Simulation summary

r²SCAN predicts that Zr3SnO7 [P21] has a single-particle level of the hole polaron measured from the VBM of 1.86 eV and a hole self-trapping energy of 0.842 eV. r2SCAN+rVV10 predicts that MgSeO4 [Cmcm] has a single-particle level of the hole polaron measured from the VBM of 2.08 eV and a hole self-trapping energy of 0.696 eV. r²SCAN gives Na2SnTeO6 [P21/c] a single-particle level of the hole polaron measured from the VBM of 1.53 eV and a hole self-trapping energy of 0.52 eV. r²SCAN gives Cs2CeO3 [Cmc21] a single-particle level of the hole polaron measured from the VBM of 1.24 eV, a hole self-trapping energy of 0.51 eV and a depth of the small hole polaron state localised on oxygen of 1.24 eV. r²SCAN predicts that Rb2O2 [Immm] has a single-particle level of the hole polaron measured from the VBM of 1.65 eV and a hole self-trapping energy of 0.679 eV. r²SCAN gives CsSb3O8 [C2/c] a single-particle level of the hole polaron measured from the VBM of 2.36 eV, a hole self-trapping energy of 1.00 eV and a depth of the small hole polaron state localised on oxygen of 2.36 eV. r2SCAN+rVV10 predicts that Zr(SO4)2 [Pnma] has a single-particle level of the hole polaron measured from the VBM of 2.34 eV and a hole self-trapping energy of 0.99 eV. r²SCAN gives Na4Sn2Si3O12 [R-3c] a single-particle level of the hole polaron measured from the VBM of 2.01 eV and a hole self-trapping energy of 0.655 eV. r²SCAN predicts that SiP2O7 [P63/m] has a single-particle level of the hole polaron measured from the VBM of 2.48 eV and a hole self-trapping energy of 0.83 eV. r²SCAN predicts that Ga2GeO5 [Pnnm] has a single-particle level of the hole polaron measured from the VBM of 2.16 eV and a hole self-trapping energy of 0.934 eV. r2SCAN+rVV10 predicts that YB3O6 [C2/c] has a single-particle level of the hole polaron measured from the VBM of 2.23 eV and a hole self-trapping energy of 0.739 eV. r²SCAN predicts that Zr3SnO8 [P-43m] has a single-particle level of the hole polaron measured from the VBM of 1.83 eV, a hole self-trapping energy of 0.70 eV and a depth of the small hole polaron state localised on oxygen of 1.83 eV. r²SCAN predicts that Mg3Se2S [Cc] has a single-particle level of the hole polaron measured from the VBM of 0.63 eV and a hole self-trapping energy of 0.184 eV. r²SCAN predicts that Mg(NO3)2 [Pa-3] has a single-particle level of the hole polaron measured from the VBM of 2.07 eV and a hole self-trapping energy of 0.971 eV. r²SCAN predicts that pyrochlore Y2Zr2O7 has a single-particle level of the hole polaron measured from the VBM of 1.89 eV, a hole self-trapping energy of 0.57 eV and a depth of the small hole polaron state localised on oxygen of 1.89 eV. r²SCAN gives Sr2CaMoO6 [P21/c] a single-particle level of the hole polaron measured from the VBM of 2.14 eV and a hole self-trapping energy of 0.884 eV. r2SCAN+rVV10 predicts that Na3Ag3W2O6F6 [R-3] has a single-particle level of the hole polaron measured from the VBM of 1.44 eV and a hole self-trapping energy of 0.69 eV. r²SCAN predicts that NaSc3(H2PO3)6(HPO3)2 [P-1] has a single-particle level of the hole polaron measured from the VBM of 3.06 eV and a hole self-trapping energy of 1.231 eV. r2SCAN+rVV10 gives ScBr3 [R-3] a single-particle level of the hole polaron measured from the VBM of 1.48 eV, a hole self-trapping energy of 0.37 eV and a self-trapped hole (STH) migration energy of 0.096 eV. r2SCAN+rVV10 predicts that MgCN2 [R-3m] has a single-particle level of the hole polaron measured from the VBM of 0.89 eV and a hole self-trapping energy of 0.22 eV. r²SCAN predicts that Zn4Ta2O9 [P-3c1] has a single-particle level of the hole polaron measured from the VBM of 0.93 eV and a hole self-trapping energy of 0.24 eV. r²SCAN gives Zn2GeS4 [I-42m] a single-particle level of the hole polaron measured from the VBM of 0.64 eV and a hole self-trapping energy of 0.07 eV. r2SCAN+rVV10 gives P4O8 [C2/c] a single-particle level of the hole polaron measured from the VBM of 2.43 eV and a hole self-trapping energy of 0.646 eV. r²SCAN gives alpha-Al2O3 a single-particle level of the hole polaron measured from the VBM of 2.34 eV and a hole self-trapping energy of 0.80 eV. r²SCAN gives calcium ferrite-type MgAl2O4 [Pnma] a single-particle level of the hole polaron measured from the VBM of 2.90 eV and a hole self-trapping energy of 0.997 eV. r²SCAN predicts that Sr2Bi2O5 [Pnma] has a single-particle level of the hole polaron measured from the VBM of 1.18 eV and a hole self-trapping energy of 0.10 eV. r2SCAN+rVV10 predicts that NaBa3SbO6 [R-3c] has a single-particle level of the hole polaron measured from the VBM of 1.74 eV and a hole self-trapping energy of 0.529 eV. r2SCAN+rVV10 predicts that monoclinic MgWO4 has a single-particle level of the hole polaron measured from the VBM of 1.93 eV, a hole self-trapping energy of 0.69 eV and a depth of the small hole polaron state localised on oxygen of 1.93 eV. r2SCAN+rVV10 gives Li2W2O7 [P-1] a single-particle level of the hole polaron measured from the VBM of 2.25 eV, a hole self-trapping energy of 0.87 eV and a depth of the small hole polaron state localised on oxygen of 2.25 eV. r²SCAN predicts that HP-Bi2O3 has a single-particle level of the hole polaron measured from the VBM of 0.99 eV and a hole self-trapping energy of 0.25 eV. r²SCAN gives Sr3B2S6 [C2/c] a single-particle level of the hole polaron measured from the VBM of 0.97 eV and a hole self-trapping energy of 0.269 eV. r²SCAN predicts that AgSbSeO2F6 [P21/c] has a single-particle level of the hole polaron measured from the VBM of 1.53 eV, a hole self-trapping energy of 0.69 eV and a self-trapped hole (STH) migration energy of 0.251 eV.